CH adsorbed on the silicon-terminated (112) face of tetragonal WSi2 already covered with 4.8 fluorine atoms per square nanometer (1.24 nm² surface supercell) was studied in optB88-vdW//rev-vdW-DF2 (remark: the same calculation in rev-vdW-DF2 missed its lab check on clean surfaces; the surface itself rearranges), where its shift in adsorption energy vs. the clean surface (positive if weaker) equals 0.01 eV. Within r2SCAN+rVV10//rev-vdW-DF2, CH3 adsorbed on Co/Si-terminated CoSi(100) precovered with 0.6 iPr-dad per nm² (1.56 nm² cell, iPr-dad: 1,4-diisopropyl-1,4-diazabutadiene) (remark: the same calculation in rev-vdW-DF2 missed its lab check on clean surfaces; the energy of spin polarization is rev-vdW-DF2's; the slab's lower magnetic state isn't used; the clean surface's cell may differ in width) is found to have a shift in adsorption energy vs. the clean surface (positive if weaker) of -0.01 eV. N2O on Rh(111) in the presence of preadsorbed EtCp (1.9 ligands/nm²) (1.57 nm² surface supercell) was studied in optB88-vdW//rev-vdW-DF2 (remark: the same calculation in rev-vdW-DF2 missed its lab check on clean surfaces; the clean surface's cell may differ in width), where its shift in adsorption energy vs. the clean surface (positive if weaker) equals -0.37 eV. atomic H adsorbed on Ir(111) precovered with 2.5 hfac per nm² (1.61 nm² cell, hfac: hexafluoroacetylacetonate) was studied in optB88-vdW//rev-vdW-DF2 (remark: the same calculation in rev-vdW-DF2 missed its lab check on clean surfaces; the clean surface's cell may differ in width), where its shift in adsorption energy vs. the clean surface (positive if weaker) equals 0.05 eV. MoO2(acac)2 adsorbed on Mo(321) precovered with 5.4 CH3 per nm² (1.67 nm² cell, acac: acetylacetonate) was studied in RPBE//rev-vdW-DF2 (remark: the same calculation in rev-vdW-DF2 missed its lab check on clean surfaces; the layer rearranges into a higher form than its reference, and a lower one may exist; an adsorbed state may be short-lived; the search may have missed a lower arrangement of the layer; it binds differently on the clean surface), where its shift in adsorption energy vs. the clean surface (positive if weaker) equals 3.49 eV. MoF5 adsorbed on the silicon-terminated (112) face of tetragonal MoSi2 already covered with 6.5 chlorine atoms per square nanometer (1.24 nm² surface supercell) was studied in optB88-vdW//rev-vdW-DF2 (remark: the same calculation in rev-vdW-DF2 missed its lab check on clean surfaces; the surface itself rearranges; the layer rearranges into a higher form than its reference, and a lower one may exist; may include a further rebuilding of the surface; it binds differently on the clean surface), where its shift in adsorption energy vs. the clean surface (positive if weaker) equals 1.51 eV. AlI3 adsorbed on Al/Co-terminated CoAl(110) precovered with 6.6 CO per nm² (0.91 nm² cell) was studied in rev-vdW-DF2 (remark: this method missed its lab check on clean surfaces; an adsorbate has partly split; it may split as it lands; a ligand has nearly left the adsorbed molecule; it binds differently on the clean surface), where its shift in adsorption energy vs. the clean surface (positive if weaker) equals 2.13 eV. SiH3N(CH3)2 adsorbed on Si-terminated NbSi2(10-12) precovered with 3.9 N(CH3)2 per nm² (1.53 nm² cell) was studied in rev-vdW-DF2 (remark: this method missed its lab check on clean surfaces; an adsorbed state may be short-lived; it may split as it lands; it binds differently on the clean surface), where its shift in adsorption energy vs. the clean surface (positive if weaker) equals 1.33 eV.